ReFeCoGe (space group F-43m) / HSE06 hybrid DFT (remark: doubtful: it includes the strain energy of another functional's geometry) / formation energy: 0.27 eV per atom
Au3NbTe4 (space group #46) / vdW-DF2 / density of states within about 0.4 eV of the Fermi level: 0.493 states/eV per atom
Cu4SSb4Se3Te4 (space group #6) / r2SCAN+D3(BJ) / electron effective mass: 0.12 electron masses
Ba4CaO5 (space group #87) / B1WC / calculated smallest direct gap: 3.440 eV
CuNa6S4 (space group #186) / PET-OMat-S (machine-learned potential) / shear modulus (Hill average): 10.77 GPa / Young's modulus (Hill average): 29.07 GPa / elastic constant C11: 51.99 GPa / elastic constant C12: 30.89 GPa / elastic constant C13: 21.76 GPa / elastic constant C33: 42.13 GPa
CrIrTiZn (space group #216), spin arrangement: tetrahedral / DFT (PBEsol) / calculated band gap: 0.00 eV
C8H6Te2 (space group #14) / r2SCAN+D3(BJ) (remark: doubtful) / hole mass (harmonic mean over directions): 1.439 m_e
langasite-type Ga5La3O14Sn, biaxially strained by -3% in the (0001) plane, cell otherwise fixed / DFT (PBEsol) / calculated band gap: 3.66 eV; vs experimental value: unstrained Ga5La3O14Sn (langasite family, P321): band gap 4.6 eV
GeMnSe4 (space group #10), AFM stacking of FM (010) layers / HSE06 hybrid DFT / magnetic moment: 0.00 μB per atom
GeMn6N2Zn (space group #123) / DFT-LDA / density of states within about 0.2 eV of the Fermi level: 0.740 states/eV per atom / spin polarisation near the Fermi level: -15.88 % / largest spin moment on one atom: 1.044 μB
MgTaOs2 (space group P4/mmm) / r2SCAN meta-GGA / density of states within about 0.2 eV of the Fermi level: 0.642 states/eV per atom / mean Fermi velocity: 4.392 10⁵ m/s
GaNbO6Sr2 (space group #87) / WC (remark: doubtful: it includes the strain energy of another functional's geometry) / formation energy: -2.80 eV per atom
CoNi2RhRu2 (space group #8), pressure: 16 GPa / DFT (PBEsol) / density of states within about 0.4 eV of the Fermi level: 1.366 states/eV per atom / spin polarisation near the Fermi level: -5.92 % / largest spin moment on one atom: 1.173 μB
Cl6CsTa (space group #216) / DFT-LDA / electron effective mass: 1.16 electron masses
C7H8O2Te (space group P-1), at 1 GPa / r2SCAN+D3(BJ) (remark: without LO-TO splitting) / highest zone-center phonon: 3233 cm⁻¹
C2H8ZnN2O4Te2 (space group P21/c), at 8 GPa / HSE06 hybrid DFT / calculated band gap: 2.94 eV